Compound  Symmetry  System  Theory  Remark  Result
Al2GaSb3  P2, #3  silicon on the aluminum site (Si_{Al}) (site 1 of 3), site fraction 1/8  PBEsol+D3  -  calculated largest gap near EF 0.360 eV; calculated E_LUMO − E_HOMO 0.000 eV
SnAu2Ti  P4/mmm, #123  neutral tin monovacancy (V_{Sn}), supercell size: 32 atoms  DFT (r2SCAN)  -  average outward relaxation of the first-neighbor shell around the defect -0.122 Å; maximum displacement of a host atom from its unrelaxed position 0.162 Å
Ni3Co  P-6m2, #187  (11-20) face, 6.1 Å slab  HSEsol  doubtful: the cells may be in different spin or electronic states, so their differences needn't come from the stated change  work function Φ 4.34 eV
MnCaCl4  P2/m, #10  2D slab, 2 ML  rVV10  -  total magnetic moment per atom 0.83 μB per atom
UPS  P4/nmm, #129  (100) face, 14.8 Å slab  DFT (r2SCAN)  -  total magnetic moment per atom 0.79 μB per atom
Ti4Al  Imma  (100) surface, 8.8 Å film  hybrid DFT (HSE06)  -  DOS near EF (about ±0.2 eV) 0.929 states/eV per atom
ordered PtSe1.6Te0.4  P-3m1, #164  neutral interstitial platinum (Pt_{i}), supercell size: 45 atoms  r2SCAN+D3(BJ)  -  maximum displacement of a host atom from its unrelaxed position 0.346 Å
Ga6Hf10C  P-31m, #162  neutral interstitial gallium (Ga_{i}), 34-atom cell, μi = μi(pure element)  PET-OMat-S (machine-learned potential)  -  ΔEf 0.31 eV